Computed values

1. clean TiN(100) slab, surface Ti atom (bonded to 5 N, and to C of the adsorbate; 0.1 Å above the adsorbate-free surface's top heavy atom) beside the adsorbed product of the step AlMe2(OiPr) → AlMe(OiPr)* + Me*, coverage 0.86 per nm²: RPBE ΔSCF on r2SCAN+rVV10 geometries (remark: its lab check passed, but had no case like this; the program warned about the relaxation's electronic state; its calibration, in a metal, may not carry over; the product may have lower forms) Ti 2p3/2 BE (vs. E$_F$, one-point calibration to experiment) 454.98 eV